Simulation summary

Formula, Case, Theory, Remark, "Log10 of the equilibrium fractional coverage by the intact molecule, ignoring reactions (250 °C)"
amorphous HfO2 with 6.7 OH/nm², "H2O adsorbed on a full inhibitor layer of butylamine (bound by BuNH2 + OH* → C4H10N* + H2O; 4.2 per nm²), lateral cell area 1.19 nm², under 10 Pa of gas", transition-state theory on rev-vdW-DF2//r²SCAN+rVV10, r2SCAN+rVV10 missed its lab check on layers' densities and losses; one patch of a glass that a learned potential made, -5.5
amorphous SiO2 with 4.1 OH/nm², "bis(cyclopentadienyl)ruthenium adsorbed on a full inhibitor layer of (dimethylamino)trimethylsilane (bound by SiMe3(NMe2) + H* → SiC3H9* + C2H7N; 2.8 per nm²), lateral cell area 1.45 nm², under 10 Pa of gas", transition-state theory on ωB97M-V//r²SCAN+rVV10, not checked against measurements; one patch of a glass that a learned potential made; the slab has a lower form; with estimated vibrations, -7.0
non-crystalline Si3N4 with 4.3 surface NH2 and 4.3 surface NH per square nanometer, "(1,3-cyclohexadiene)(p-cymene)ruthenium adsorbed on a full inhibitor layer of acetic acid (bound by AcOH + NH2* → C2H3O2* + NH3; 4.3 per nm²), less one molecule per cell,, lateral cell area 1.16 nm², under 10 Pa of gas", transition-state theory on HSE06-D3(BJ)//r²SCAN+rVV10, not checked against measurements; one patch of a glass that a learned potential made; the slab has a lower form; with estimated vibrations, -5.9
amorphous Al2O3 with 7.2 OH/nm², "H2O adsorbed on a full inhibitor layer of (dimethylamino)trimethylsilane (bound by SiMe3(NMe2) + H* → SiC3H9* + C2H7N; 2.7 per nm²), lateral cell area 1.11 nm², under 10 Pa of gas", transition-state theory on rev-vdW-DF2//r²SCAN+rVV10, r2SCAN+rVV10 missed its lab check on layers' densities and losses; one patch of a glass that a learned potential made; the slab has a lower form, -5.8
Cu(111) (clean surface), "isopropoxodimethylaluminium adsorbed on a full inhibitor layer of butanethiol (bound by BuSH → C4H9S* + ½ H2; 6.1 per nm²), lateral cell area 1.48 nm², under 10 Pa of gas", transition-state theory on optB88-vdW//r²SCAN+rVV10, not checked against measurements; with estimated vibrations, -9.2
bare Mo(110), "tetrakis(dimethylamido)molybdenum adsorbed on a full inhibitor layer of (dimethylamino)trimethylsilane (bound by SiMe3(NMe2) → SiC5H14N* + ½ H2; 2.0 per nm²), 1.54 nm² cell, gas at 10 Pa", transition-state theory on rev-vdW-DF2//r²SCAN+rVV10, not checked against measurements; with estimated vibrations, -10.4
W(110) (clean surface), "tetrakis(ethylmethylamido)hafnium adsorbed on a full inhibitor layer of aniline (bound by aniline → C6H6N* + ½ H2; 2.0 per nm²), less one molecule per cell,, lateral cell area 1.48 nm², under 10 Pa of gas", transition-state theory on r²SCAN+rVV10, not checked against measurements; with estimated vibrations, 0.0
bare Ru(0001), "methoxo(methyl)bis(methylcyclopentadienyl)hafnium adsorbed on a full inhibitor layer of (dimethylamino)trimethylsilane (bound by SiMe3(NMe2) → SiC5H14N* + ½ H2; 1.9 per nm²), 1.57 nm² cell, gas at 10 Pa", transition-state theory on rev-vdW-DF2//r²SCAN+rVV10, not checked against measurements; with estimated vibrations, -10.3